We ran PET-OMAD-S+D3(BJ) (machine-learned potential) on SbAs3Se6 (space group P2_1/m, monoclinic) and found that its bulk elastic modulus is 42 GPa.
When Co2NiPd3 (space group P3m1) is calculated with EAM (force field), the bulk elastic modulus is 171 GPa.
When Al5NiCo (space group R3m, rhombohedral) is calculated with PET-OMat-S (machine-learned potential), the bulk elastic modulus is 109 GPa.
We ran DFT (PBEsol) on La2Pd4Al3Si (space group P-4m2) (on the lattice of La2Pd4Ga3Si) and found that its bulk elastic modulus is 114 GPa.
We ran PET-OMat-S (machine-learned potential) on PbNb3C (space group Cmcm, orthorhombic) and found that its bulk elastic modulus is 141 GPa.
When Ni12Hf2Si7 (space group P-3, trigonal) is calculated with MACE-MPA-0 (machine-learned potential), the bulk elastic modulus is 162 GPa.
We ran SevenNet-0 (machine-learned potential) on NpF4 (space group I41/amd) (remark: doubtful: it relaxed to a cell whose proportions differ from the given one's by over 8%) and found that its bulk elastic modulus is 34 GPa.
When ordered W0.5Mo0.5Ru (space group P4/mmm, tetragonal) is calculated with DFT (PBEsol), the bulk elastic modulus is 319 GPa.